Computed values

Within finite-field PBEsol, those unreacted O-H bonds that were held in place (2 per cell) around the step O-H* + (O)2MoCl3* → (O)3MoCl2* + HCl (earlier: MoCl5 binds at O-H and loses Cl as HCl, then the grafted group loses Cl as HCl to another O-H) on amorphous SiO$_2$ slab bearing 4.1 OH per square nanometer of surface (slab model with a cell area of 1.5 nm²) (remark: not checked against measurements; one small patch, and a learned potential made the glass; each bond is taken as a local mode) is found to have an integrated molar absorption coefficient summed over their IR stretching bands (before the step, field normal to the surface) of 69 km/mol.

Within finite-field PBEsol, those unreacted O-H bonds that were held in place (1 per cell) around the step O-H* + AlMe3 → O-AlMe2* + CH4 on amorphous InGaZnO$_4$ slab bearing 6.9 OH per square nanometer of surface (slab model with a cell area of 1.2 nm²) (remark: not checked against measurements; one small patch, and a learned potential made the glass; the product may have lower forms; each bond is taken as a local mode) is found to have a total infrared stretching intensity after the reaction step, polarised perpendicular to the surface of 16 km/mol.